First-principles data

tetragonal FeRhAl<sub>2</sub> (P4/mmm) / r²SCAN / shear elastic modulus 100 GPa / E-modulus 248 GPa
FeHfTe2 (P3m1) / r²SCAN / shear elastic modulus 14 GPa / E-modulus 35 GPa
tetragonal Ni<sub>8</sub>Sn (I4/mmm) / r²SCAN / shear elastic modulus 84 GPa / E-modulus 220 GPa
orthorhombic CaFeMoO<sub>4</sub> (Pmc2<sub>1</sub>) / r²SCAN+U / shear elastic modulus 85 GPa / E-modulus 220 GPa
L12 Mg<sub>3</sub>Sn / r²SCAN / shear elastic modulus 28 GPa / E-modulus 71 GPa
spinel cadmium thiochromite (Fd-3m) / r²SCAN / shear elastic modulus 34 GPa / E-modulus 92 GPa
trigonal Fe<sub>2</sub>ScF<sub>9</sub> (P-3m1) / r²SCAN+U / shear elastic modulus 49 GPa / E-modulus 127 GPa
YBe[BO3(OH)](OH) (P21) / r²SCAN+rVV10 / shear elastic modulus 70 GPa / E-modulus 165 GPa